Task: estimate the r²SCAN ΔSCF on r²SCAN+rVV10 geometries result for an O atom (bonded to O and Si of the surface) of adsorbed atomic O on (0001) surface of α-quartz (SiO₂) with 9.7 geminal silanol groups per nm² (adsorbed at a surface density of 0.70 × 10¹⁴ per cm²) (remark: its lab check passed, but had no case like this; at best metastable, as a reacted form is lower; a bond of the surface opens; less sure, as electrons probably drifted into a level that the hole pulls down).
Answer: O 1s binding energy (referenced to the vacuum level of the adsorbate-free surface, calibrated to one measured line) 538.96 eV, O 1s CLS relative to the substrate component 0.95 eV and relaxation contribution to the O 1s chemical shift with respect to the substrate peak -0.36 eV

Task: estimate the r²SCAN ΔSCF on r²SCAN+rVV10 geometries result for a surface O atom (bonded to H and Hf, and to Al of the adsorbate; 0.1 Å above the adsorbate-free surface's top heavy atom) beside intact adsorbed AlCl3 on OH-terminated m-HfO₂(-111) (terminal OH: 2.3 nm⁻², bridging OH: 2.3 nm⁻²) (adsorbed at a surface density of 0.76 × 10¹⁴ per cm²) (remark: its lab check passed, but had no case like this).
Answer: O 1s binding energy (referenced to the vacuum level of the adsorbate-free surface, calibrated to one measured line) 537.25 eV, O 1s CLS relative to the substrate component 2.05 eV, O 1s XPS shift due to initial-state effects, measured from the substrate's own peak 0.68 eV and relaxation contribution to the O 1s chemical shift with respect to the substrate peak 1.37 eV

Task: estimate the HSE06 ΔSCF on r²SCAN+rVV10 geometries result for a surface O atom (bonded to H and Al, and to Al of the adsorbate; donating 2 H bonds to O; 0.2 Å above the adsorbate-free surface's top heavy atom) beside the adsorbed product of the step O-H* + O-AlEt2* → (O)2AlEt* + C2H6 (earlier: AlEt3 monomer binds at O-H and loses Et as C2H6) on hydroxylated (0001) surface of α-Al₂O₃ with a bridging OH density of 15.3 nm⁻² (adsorbed at a surface density of 0.73 × 10¹⁴ per cm²) (remark: its lab check passed, but had no case like this; the product may have lower forms).
Answer: O 1s binding energy (referenced to the vacuum level of the adsorbate-free surface, calibrated to one measured line) 536.18 eV and O 1s CLS relative to the substrate component 2.03 eV

Q: What does RPBE ΔSCF on r²SCAN+rVV10 geometries give for a surface O atom (bonded to 2 Ru, and to Ge of the adsorbate; 0.5 Å above the adsorbate-free surface's top heavy atom) beside reacted GeCl4 (split into Cl2Ge (on O and Ru) and 2 × Cl (on Ru)) on Ru(0001)-p(2×2)-O (θ = 1/4, hcp sites) (adsorbed at a surface density of 0.99 × 10¹⁴ per cm²) (remark: its lab check passed, but had no case like this; other products may be lower)?
A: The O 1s core-level binding energy relative to EF (calibrated against one experimental peak) is 529.83 eV.